Relaxed structures from a DFT study of the reaction AlH(CH3)2* → AlH(CH3)* + CH3* on Al/Rh-terminated RhAl(110) precovered with 11.9 F per nm²

They can include metastable forms and reference structures, such as a clean host or a free molecule. Learned potentials proposed many of the starting structures, and made any amorphous part.

A slab (Al32F12Rh32), relaxed in rev-vdW-DF2 with the first 32 atoms held:
76
Lattice="10.3569 0 0 -3.4523 9.7646 0 0 0 25" pbc="T T F"
Rh 0.863 1.221 6
Al 3.452 1.221 6
Rh 6.042 1.221 6
Al 8.631 1.221 6
Al 0 3.662 6
Rh 2.589 3.662 6
Al 5.178 3.662 6
Rh 7.768 3.662 6
Rh -0.863 6.103 6
Al 1.726 6.103 6
Rh 4.315 6.103 6
Al 6.905 6.103 6
Al -1.726 8.544 6
Rh 0.863 8.544 6
Al 3.452 8.544 6
Rh 6.042 8.544 6
Al 0 0 8.114
Rh 2.589 0 8.114
Al 5.178 0 8.114
Rh 7.768 0 8.114
Rh -0.863 2.441 8.114
Al 1.726 2.441 8.114
Rh 4.315 2.441 8.114
Al 6.905 2.441 8.114
Al -1.726 4.882 8.114
Rh 0.863 4.882 8.114
Al 3.452 4.882 8.114
Rh 6.042 4.882 8.114
Rh -2.589 7.324 8.114
Al 0 7.324 8.114
Rh 2.589 7.324 8.114
Al 5.179 7.324 8.114
Al 3.453 8.54 10.147
Rh 0.828 1.212 10.196
Al 3.409 1.224 10.229
Rh 6.032 1.23 10.216
Al 8.64 1.23 10.243
Rh 7.77 3.631 10.195
Al -0.002 3.66 10.21
Rh 2.583 3.672 10.169
Al 5.18 3.674 10.174
Rh -0.842 6.096 10.187
Al 1.726 6.092 10.218
Rh 4.342 6.103 10.203
Al 6.927 6.073 10.234
Al -1.712 8.547 10.181
Rh 6.064 8.534 10.21
Rh 0.863 8.56 10.213
Rh 4.234 2.489 12.118
Rh 0.921 4.841 12.141
Rh -2.463 7.241 12.138
Rh 2.659 7.318 12.103
Rh 4.326 9.653 12.109
Rh -0.823 2.498 12.208
Rh 5.992 4.859 12.152
Rh -0.846 9.692 12.163
Al 5.086 0.051 12.522
Al 6.946 2.274 12.507
Al 0.059 7.262 12.62
Al 5.278 7.277 12.565
Al 6.782 9.743 12.555
Al 3.459 4.915 12.737
F 1.102 0.389 13.749
F 6.158 0.915 13.742
F 1.197 8.456 13.723
F 0.921 2.884 13.784
F 6.647 3.447 13.767
F -1.29 4.026 13.818
F 4.392 6.287 13.836
F 6.294 8.263 13.765
Al -1.905 5.621 13.949
Al 2.578 2.466 13.988
F -0.275 6.415 14.252
F 3.036 4.206 14.39
F 3.115 1.557 15.268
F 7.481 5.902 15.263
